{"formula": "Th2COSe", "sg": "P3m1", "xc": "r2SCAN", "net magnetic moment μ [μ_B/atom]": 0.00}
{"formula": "ScPd₃Ge", "sg": "P2₁/m, No. 11", "xc": "r2SCAN", "net magnetic moment μ [μ_B/atom]": 0.00}
{"formula": "Zn₂AuInO₄", "sg": "P6₃/mmc, No. 194", "xc": "r2SCAN", "net magnetic moment μ [μ_B/atom]": 0.00}
{"formula": "BiZn2Mn2GaTe4", "sg": "Imm2", "xc": "r2SCAN+rVV10", "net magnetic moment μ [μ_B/atom]": 0.00}
{"formula": "CrTaO₄F₃", "sg": "Cc, No. 9", "xc": "r2SCAN", "net magnetic moment μ [μ_B/atom]": 0.00}
{"formula": "AgGa₄SnSb₃", "sg": "P4̄3m, No. 215", "xc": "r2SCAN+rVV10", "net magnetic moment μ [μ_B/atom]": 0.00}
{"formula": "Zn₇Be₅Si₆O₂₄", "sg": "P1, No. 1", "xc": "HSE06", "net magnetic moment μ [μ_B/atom]": 0.00}
{"formula": "Sn3(PO4)P", "sg": "P3", "xc": "r2SCAN+rVV10", "net magnetic moment μ [μ_B/atom]": 0.00}
{"formula": "Ba₂Si₅N₈", "sg": "Pmn2₁, No. 31", "xc": "r2SCAN", "net magnetic moment μ [μ_B/atom]": 0.00}
{"formula": "Ag₂Cu₂O(SeO₄)", "sg": "P4/mbm, No. 127", "xc": "r2SCAN+rVV10", "net magnetic moment μ [μ_B/atom]": 0.00}
{"formula": "CsAg", "sg": "Pm-3m", "xc": "r2SCAN", "net magnetic moment μ [μ_B/atom]": 0.00}
{"formula": "La₃Rh₂Ge₄", "sg": "C2/m, No. 12", "xc": "r2SCAN", "net magnetic moment μ [μ_B/atom]": 0.00}
{"formula": "Cu₈MnTa₁₀F₆₀", "sg": "P1̄, No. 2", "xc": "r2SCAN+U", "remark": "the magnetic order is undecided", "net magnetic moment μ [μ_B/atom]": 0.06}
{"formula": "zinc-blende LiI", "sg": "F-43m", "xc": "r2SCAN+rVV10", "net magnetic moment μ [μ_B/atom]": 0.00}
{"formula": "Mg₂VO₃", "sg": "Ibam, No. 72", "xc": "r2SCAN+U", "net magnetic moment μ [μ_B/atom]": 0.00}
{"formula": "LiSr₈Ti₄Os₃O₂₄", "sg": "Pm3̄m, No. 221", "xc": "r2SCAN+U", "remark": "the magnetic order is undecided", "net magnetic moment μ [μ_B/atom]": 0.07}
{"formula": "NbVO₄F₂", "sg": "P1, No. 1", "xc": "r2SCAN+rVV10", "net magnetic moment μ [μ_B/atom]": 0.00}
{"formula": "SrGeRuO5", "sg": "C2/c", "xc": "r2SCAN", "net magnetic moment μ [μ_B/atom]": 0.00}
{"formula": "Ta7Si", "sg": "P63/mmc", "xc": "r2SCAN", "net magnetic moment μ [μ_B/atom]": 0.00}
{"formula": "SrZr₃CS₅", "sg": "P1̄, No. 2", "xc": "r2SCAN", "net magnetic moment μ [μ_B/atom]": 0.00}
{"formula": "CuIrO₃", "sg": "P2₁, No. 4", "xc": "r2SCAN", "net magnetic moment μ [μ_B/atom]": 0.00}
{"formula": "spinel MgTi₂S₄", "xc": "r2SCAN", "remark": "the magnetic order is undecided", "net magnetic moment μ [μ_B/atom]": 0.29}
{"formula": "CrIr₂O₇", "sg": "Immm, No. 71", "xc": "r2SCAN+rVV10", "remark": "the magnetic order is undecided", "net magnetic moment μ [μ_B/atom]": 0.14}
{"formula": "YGa₃Ge", "sg": "P2₁/m, No. 11", "xc": "r2SCAN", "net magnetic moment μ [μ_B/atom]": 0.00}